CCH₂CH₂CCCH₂CHC* → CH₂CCCH₂CHC* + CH₂C* on Ir(211) / rev-vdW-DF2 (remark: not checked against measurements) / Δ_rE for separately adsorbed species 0.09 eV
gaseous triisobutylaluminium (Al(iBu)3), C atom (bonded to 2 H, C and Al; one of 3 alike), free molecule / r²SCAN ΔSCF on r²SCAN+rVV10 geometries (remark: its lab check passed, but lacked some of these elements) / C 1s photoelectron peak position on a vacuum-referenced binding-energy scale calibrated with one experimental line 288.94 eV / C 1s CLS relative to C coordinated to 4 H in an isolated CH₄ molecule -1.90 eV / C 1s initial-state shift vs. C bound to 4 H in CH₄(g) -0.44 eV / final-state component ΔE_final of the C 1s shift from C bonded to 4 H in CH₄ gas -1.46 eV
α-cristobalite SiO₂(101) with a single-silanol density of 4.9 nm⁻², band of the torsion of OH bonded to Si (the 3rd highest in wavenumber of 3 such; one mode per cell) at the reacting site after the step O-H* + SiMe2(NMe2)2 → O-SiMe(NMe2)2* + CH4, cell covering 1.6 square nanometres / r²SCAN+rVV10 (remark: such values missed their lab check in r2SCAN+rVV10; the product may have lower forms; less sure, as it couples to atoms that were held) / band position (harmonic approximation) 592 cm^-1 / harmonic frequency with H replaced by D 429 cm^-1
gaseous WCl3Br2⁺, singlet, cation of: dibromotrichlorotungsten / ωB97X-D3(BJ) / center-to-ligand d_min(W–Cl) 2.202 Å / longest centre–ligand distance r_max(W–Cl) 2.235 Å / centre-to-ligand W–Br distance 2.332 Å / θ_Br-W-Br 117 ° / smallest Br–W–Cl bond angle 90 ° / ∠(Br–W–Cl)_max 122 °
gas-phase reaction BiPhCl2 → BiCl2 + Ph / a collision-limit estimate on PBE0-D3(BJ) (remark: not checked against measurements) / upper bound on log10(k∞/s⁻¹) at 200 °C -7.4 / upper bound on log10(k∞/s⁻¹) at 300 °C -2.8 / upper bound on log10(k∞/s⁻¹) at 400 °C 0.5
hexagonal AlN (aluminum nitride) in P6₃mc, (101̄0) cleavage with Li occupying interstitial sites on the fracture plane, hexagonal wurtzite, lithium sheet concentration 1.62 atoms per nm² or 1 for every 4 primitive 2D cells, uncharged cell, split between atomic planes spaced 1.79 Å, each surface exposing both Al and N / DFT (r2SCAN) / maximum local magnetic moment at a rigid opening of 1.4 Å 0.04 Bohr magnetons / maximum local magnetic moment at a rigid opening of 2.2 Å 0.05 Bohr magnetons / largest site magnetic moment with the two halves moved rigidly far apart 0.06 Bohr magnetons
aqueous conversion of [Co(H2PO4)(H2O)5]²⁺ (octahedral, singlet, ligand bound by 1 phosphoryl O, protonated at phosphoryl O ×2) to [Co(H3PO4)(OH)(H2O)4]²⁺ (octahedral, quintet, ligand bound by 1 phosphoryl O, protonated at phosphoryl O ×3), balanced by liquid water; ligand, in any protonation state: phosphate / ωB97M-V/SMD//B3LYP-D4 with no outer waters (remark: not checked against measurements) / standard ΔG at 25 °C 39.4 kJ mol⁻¹
bare W(110), reaction HfCp(NMe2)3 → C11H22HfN3* + H* (by C-H scission; HfCp(NMe2)3 = (cyclopentadienyl)tris(dimethylamido)hafnium) at a full inhibitor layer of butylamine (bound by BuNH2 → C4H10N* + ½ H2; 6.1 per nm²), less one molecule per cell,, 1.48 nm² cell, gas at 10 Pa / transition-state theory on rev-vdW-DF2//r²SCAN+rVV10 (remark: not checked against measurements; from a constrained structure, not a true saddle; the final products' energy is unknown; the inhibitors move aside, over an unknown barrier; with estimated vibrations) / log10 of the net rate per site in s⁻¹ at 150 °C, for this reaction in the absence of competing ones -68.1 / log10 of the net rate per site in s⁻¹ at 250 °C, for this reaction in the absence of competing ones -56.5 / log10 of the net rate per site in s⁻¹ at 350 °C, for this reaction in the absence of competing ones -48.5
ThCr2Si2-type BaRu₂As₂, r2SCAN-relaxed structure / PBEsol + Boltzmann transport with a constant mean free path (remark: the same calculation in r2SCAN missed its lab check) / apparent carrier concentration from the magnitude of the mean Hall coefficient at 295 K 2.56 ×10²² cm⁻³ / ratio of Hall mobility to mean free path (in nm) at 295 K 0.902 cm² V⁻¹ s⁻¹
amorphous La2O3 on amorphous HfO2, Hf atom (bonded to 6 O at 2.02 to 2.35 Å; 5.0 Å into the amorphous HfO2 from the interface) in a stack / HSE06 ΔSCF (remark: atoms' shifts narrowly missed their lab check; one small model of the interface; the frozen core made Hf's shifts 21% too large in test molecules) / Hf 4f BE shift (reference: mean peak position inside the amorphous HfO₂ film) -0.28 eV
underdense amorphous InGaZnO₄ of density 4.75 g/cm³, Ga atom (bonded to 4 O; 3.76 Å from the defect) at an O vacancy (charge +2; the missing O was bonded to 2 In and 1 Ga; nearest metals Ga at 2.0 Å, In at 2.4 Å, Zn at 2.8 Å, Ga at 2.8 Å and In at 2.8 Å) / DFT (r2SCAN) (remark: not checked against measurements; a learned potential made the glass; includes a lasting rearrangement of the glass; without the cell's charged background, about 0.2 eV higher per unit of positive charge; with the core hole its sign may differ) / initial-state gallium 1s core-electron binding energy minus its mean value in the film without defects 0.37 eV / Ga 1s binding energy shift without final-state effects, relative to the same atom in the absence of the defect 0.23 eV
iron-doped tetragonal HfO₂ (space group P42/nmc) with Fe on 6.25% of its cation sites and compensating vacancies on 1.56% of its O sites, σ = 0, single SQS configuration, Hf₃₀Fe₂O₆₃ / hybrid DFT (HSE06) (remark: the same calculation in r2SCAN+rVV10 missed its lab check; the tetragonal cell is distorted, and is tetragonal only on average) / one third of the trace of the static dielectric tensor at fixed strain 29.7 / minimum principal value of the static relative permittivity tensor at fixed strain 19.2 / median principal value of the static relative permittivity tensor, constant strain 28.3 / largest principal static relative permittivity ε^S 41.6